Computed values

formula & case & method & remark & mixing energy relative to isostructural TaPtS$_3$Se and TaPtS$_3$Te sheets [meV atom⁻¹] \\
\hline
Ta$_2$Pt$_2$S$_6$TeSe & free-standing 2D crystal & DFT (r2SCAN) & doubtful: it includes the strain energy of another functional's geometry & -0.859 \\